Within DFT (r2SCAN), N(Ge) (site 2 of 7) in Ge11Sn in R3, rhombohedral (1-in-44 replacement) is found to have an energy of substitution of 2.67 eV.